1. Pt4Ti2HfAs4 [I-42m, no. 121]: PET-MAD-S 1.6 (machine-learned potential) elastic constant C44 51.10 GPa, Poisson's ratio (Hill average) 0.368, longitudinal speed of sound in a polycrystal 4.176 km/s, transverse speed of sound in a polycrystal 1.908 km/s, elastic Debye temperature 236.8 K